Simulation summary

PBEsol on HSE06 geometries predicts that Cl on O's site next to interstitial H in alpha-Al2O3 (space group R-3c) (charge +1, spin 1/2, about C1 symmetry, nucleus: O with 4 Al at 1.86 to 1.98 Å and 1 H at 2.03 Å, 2.03 Å from the atom with the most spin) (remark: this charge is never the stable one) has a ¹⁷O hyperfine coupling (Axx + Ayy + Azz)/3 of -31.7 MHz, an anisotropic ¹⁷O hyperfine coupling constant b (A∥ = a + 2b) of -9.35 MHz, a ¹⁷O quadrupolar coupling constant CQ of 2.02 MHz and a site spin magnetisation (Voronoi-cell integration) of 0.054 electrons.
PBEsol predicts that Mo substituting for Si at the metastable form of the coincidence interface of tetragonal MoSi2(110) with O-terminated α-quartz SiO2(0001) (1 antisite/1.59 nm², 9:7 surface-cell match, twist angle 19°, strain in SiO2 of 4.4% and 4%) (remark: the same calculation in r2SCAN missed its lab check; an idealized interface, with no sites tried inside the SiO2; the partner has distorted; the clean interface may be only metastable; the conductor would break within itself first; the fracture surfaces are metastable; the bare oxygen-rich face may have a lower form) has a change in work of separation per antisite atom from the Rice–Wang model, antisite on the MoSi2 fracture surface, negative for embrittlement of -0.12 eV.